First-principles data

CH3CH(CH)NC(CH3)O adsorbed on Co(0001) was studied in rev-vdW-DF2, where its nearest-neighbour C_ads–Co_surf distance equals 1.94 Å, its nearest-neighbour N_ads–Co_surf distance equals 1.94 Å, its nearest-neighbour O_ads–Co_surf distance equals 1.95 Å, its longest C–C bond in the adsorbed species equals 1.54 Å, its longest intra-adsorbate C-N bond length equals 1.48 Å and its intra-adsorbate C–O bond length equals 1.29 Å.

Within rev-vdW-DF2, cyclo[C(CH2CH3)CH2CH2CHCH] adsorbed on Co/Si-terminated CoSi2(110) is found to have a nearest-neighbour C_ads–Co_surf distance of 2.17 Å, a nearest-neighbour C_ads–Si_surf distance of 1.94 Å and a longest C–C bond in the adsorbed species of 1.55 Å.

CH3C(C)CH3 on the Al/Co-terminated (110) surface of CoAl was studied in rev-vdW-DF2, where its nearest-neighbour C_ads–Co_surf distance equals 1.78 Å, its nearest-neighbour C_ads–Al_surf distance equals 2.45 Å and its longest C–C bond in the adsorbed species equals 1.51 Å.